m-hafnium oxide, phosphorus replacing oxygen, 4-fold Hf-coordinated O site, mean distance 2.20 Å, total magnetic moment 0 μB for q = +3 and 1 μB for q = +2, metastable configuration for q = +2
functional: DD-r²SCAN
remark: it has rearranged away from the named sites; one charge is never the lowest (negative U)
E(3+/2+) - E<sub>VBM</sub>: 4.95 eV
E<sub>CBM</sub> - E(3+/2+): 1.63 eV